crystal & space group & functional & HSE06 band gap reduction due to spin-orbit coupling [eV] \\
\hline
Sc$_3$SbTe$_3$ & Pm$\bar{3}$m, cubic & HSE06 with spin-orbit coupling & 0.00 \\
BiInS$_2$ & P2$_1$/m, monoclinic & HSE06 with spin-orbit coupling & 0.23 \\